Simulation summary

GGA-PBEsol run on InAl3P2Sb2 [P-4m2, no. 115] finished: bulk modulus = 63 GPa
PET-OMAD-S (machine-learned potential) run on Ga2Al2As3P [Cmm2, no. 35] finished: bulk modulus = 69 GPa
PET-OMat-S+D3(BJ) (machine-learned potential) run on Sc2O2BrI [P4mm, no. 99] finished: bulk modulus = 52 GPa
MACE-MPA-0 (machine-learned potential) run on intermetallic Mn3MoCo4 [I4/mmm, no. 139] finished: bulk modulus = 126 GPa
HSE run on YRh2GeAs [I4mm, no. 107] finished: bulk modulus = 153 GPa
HSE run on intermetallic CaAgGaAl2 [I4mm, no. 107] finished: bulk modulus = 69 GPa
PET-OMAD-S (machine-learned potential) run on Ag2HgHfSTe3 [Cm, no. 8] finished: bulk modulus = 42 GPa
HSE run on CsCuC2 [P4/mmm] finished: bulk modulus = 26 GPa